Simulation summary

formula	space group	case	theory	single-grain lattice thermal conductivity κl (a axis, 100 nm grain) [W/(m K)]	lattice thermal conductivity along the b axis within a single 100 nm grain [W/(m K)]	c-axis κph within one 100 nm crystallite [W/(m K)]
hexagonal Ba2CuZn2P3	#194	temp. 300 K	r2SCAN meta-GGA	3.0	3.0	2.0
Li4PbO4	Cmcm	at 300 K	r2SCAN meta-GGA	4.2	3.5	5.5
orthorhombic Cu2SiSeS2	#44	temp. 600 K	r2SCAN meta-GGA	1.9	1.2	1.1
trigonal NiAs2O6	#162	temp. 300 K	r²SCAN+U	15	15	7.9
orthorhombic Gd5Y3O12	#24	temp. 600 K	r2SCAN meta-GGA	3.1	3.2	3.0
orthorhombic La2CuInS5	#62	temp. 300 K	r2SCAN meta-GGA	0.82	1.5	0.75
AgSnF6	P-1	at 300 K	r2SCAN meta-GGA	2.5	1.8	2.9
Na2TiCl4	Pbam	at 300 K	r²SCAN+U	0.90	0.83	1.6
rhombohedral MgMn2SnO6	#146	temp. 600 K	r²SCAN+U	3.1	3.1	2.3
orthorhombic ZnNi4O5	#71	temp. 300 K	r²SCAN+U	12	10	8.1
orthorhombic Al4SnO7	#31	temp. 300 K	r2SCAN meta-GGA	3.4	4.9	5.2
tetragonal HoBi2O4Cl	#123	temp. 300 K	r2SCAN meta-GGA	6.9	6.9	0.85
rhombohedral Cd2P2Se6	#148	temp. 300 K	r²SCAN+rVV10	1.3	1.3	0.33
Ba3Sr2Si2N6	C2/c	at 600 K	r2SCAN meta-GGA	1.2	0.99	1.1
monoclinic ordered Ge0.5Si0.5	#12	temp. 300 K	r2SCAN meta-GGA	7.1	17	8.7
trigonal Ba3Ge6O9N4	#143	temp. 600 K	r2SCAN meta-GGA	1.1	1.1	0.75